Computed values

(101) surface of α-cristobalite SiO2 with 4.9 Q³ silanols/nm², band of the Si-O stretch of OH bonded to Si (mixed with the bend of OH bonded to Si; motion of the slab's own bonds; 6 modes per cell) at the reacting site before the step O-SiMe3* + Si2Cl6 → O-Si(SiCl3)Cl2* + SiMe3Cl (earlier: SiMe3(NMe2) binds at O-H and loses NMe2 as HNMe2; SiCl3 = trichlorosilyl), supercell cross-section 1.6 nm² by DFT-PBEsol (remark: such values missed their lab check in r2SCAN+rVV10) → harmonic wavenumber (intensity-weighted mean) 901 cm-1